First-principles data

| formula | space group | method | interband ε2 (3 eV) | interband ε2 (5 eV) |
|---|---|---|---|---|
| MnNi2AuN | No. 123 | r2SCAN | 12 | 8.6 |